1. tungsten(VI) oxide (WO3) in P21/c: HSE06 calculated bandgap energy 3.2 eV; vs observed: WO3 (phase not stated): band gap 2.8 eV (orthorhombic)
2. KTi3Bi3Te in Fmmm: r2SCAN calculated bandgap energy 0.0 eV